DFT results

formula & space group & case & functional & atomic volume [Å3/atom] \\
\hline
MgZr$_{4}$Co$_{2}$In$_{4}$ & No. 10 & no spin & r²SCAN & 20 \\